{"formula": "Fm-3m ZrO2(110) on P42/mnm GeO2(110)", "xc": "r2SCAN+rVV10 with HSE06 band edges", "valence-band edge of the film above that of the substrate [eV]": 0.645, "conduction-band edge of the film above that of the substrate [eV]": 1.89}
{"formula": "zircon-type GdVO4(100)/monoclinic V2O5(001) heterojunction", "xc": "r2SCAN+rVV10 with HSE06 band edges", "remark": "4f levels left out", "valence-band edge of the film above that of the substrate [eV]": 1.58, "conduction-band edge of the film above that of the substrate [eV]": 3.21}
{"formula": "rhombohedral AlF3(01-12)/tetragonal ZrO2(100) heterojunction", "xc": "r2SCAN+rVV10 with HSE06 band edges", "valence-band edge of the film above that of the substrate [eV]": -7.15, "conduction-band edge of the film above that of the substrate [eV]": -2.10}
{"formula": "Fm-3m LiCl(100) on Fm-3m MgS(100), fit 2", "xc": "r2SCAN+rVV10 with HSE06 band edges", "valence-band edge of the film above that of the substrate [eV]": -2.30, "conduction-band edge of the film above that of the substrate [eV]": 1.76}
{"formula": "trigonal MgI2(0001)/rhombohedral SbI3(0001) heterojunction", "xc": "r2SCAN+rVV10 with HSE06 band edges", "valence-band edge of the film above that of the substrate [eV]": -0.508, "conduction-band edge of the film above that of the substrate [eV]": 1.44}
{"formula": "orthorhombic HfGeTe4(010)/orthorhombic Sc2Se3(001) heterojunction", "xc": "r2SCAN+rVV10 with HSE06 band edges", "valence-band edge of the film above that of the substrate [eV]": 0.481, "conduction-band edge of the film above that of the substrate [eV]": -0.116}
{"formula": "cubic CdS(110)/orthorhombic ScAlO3(100) heterojunction", "xc": "r2SCAN+rVV10 with HSE06 band edges", "valence-band edge of the film above that of the substrate [eV]": 2.00, "conduction-band edge of the film above that of the substrate [eV]": -2.43}
{"formula": "F-43m CdS(110) on Ibam SiSe2(010)", "xc": "r2SCAN+rVV10 with HSE06 band edges", "valence-band edge of the film above that of the substrate [eV]": -0.0816, "conduction-band edge of the film above that of the substrate [eV]": -0.628}
{"formula": "trigonal SrZn2P2(0001)/trigonal SrMg2Bi2(0001) heterojunction", "xc": "r2SCAN+rVV10 with HSE06 band edges", "valence-band edge of the film above that of the substrate [eV]": -0.885, "conduction-band edge of the film above that of the substrate [eV]": -0.00400}
{"formula": "orthorhombic Sr2Sn(100)/tetragonal ZrO2(001) heterojunction", "xc": "r2SCAN+rVV10 with HSE06 band edges", "valence-band edge of the film above that of the substrate [eV]": 5.53, "conduction-band edge of the film above that of the substrate [eV]": 0.364}
{"formula": "PbFCl-type CaHBr(001)/tetragonal ZrO2(100) heterojunction", "xc": "r2SCAN+rVV10 with HSE06 band edges", "valence-band edge of the film above that of the substrate [eV]": -0.432, "conduction-band edge of the film above that of the substrate [eV]": -0.970}
{"formula": "Fm-3m MgS(100) on C2/c LuNbO4(110)", "xc": "r2SCAN+rVV10 with HSE06 band edges", "valence-band edge of the film above that of the substrate [eV]": 1.27, "conduction-band edge of the film above that of the substrate [eV]": -0.103}
{"formula": "Fm-3m NaF(100) on P63mc CdSe(11-20)", "xc": "r2SCAN+rVV10 with HSE06 band edges", "valence-band edge of the film above that of the substrate [eV]": -3.26, "conduction-band edge of the film above that of the substrate [eV]": 4.11}
{"formula": "trigonal MgI2(01-11)/tetragonal K2PtCl4(111) heterojunction, coincidence cell 2", "xc": "r2SCAN+rVV10 with HSE06 band edges", "valence-band edge of the film above that of the substrate [eV]": 0.0329, "conduction-band edge of the film above that of the substrate [eV]": 1.10}
{"formula": "hexagonal Li3P(0001)/hexagonal Na3P(0001) heterojunction", "xc": "r2SCAN+rVV10 with HSE06 band edges", "valence-band edge of the film above that of the substrate [eV]": 0.121, "conduction-band edge of the film above that of the substrate [eV]": 0.249}
{"formula": "P42/nmc ZrO2(101) on P42/nmc HfO2(101)", "xc": "r2SCAN+rVV10 with HSE06 band edges", "valence-band edge of the film above that of the substrate [eV]": -0.0891, "conduction-band edge of the film above that of the substrate [eV]": -0.701}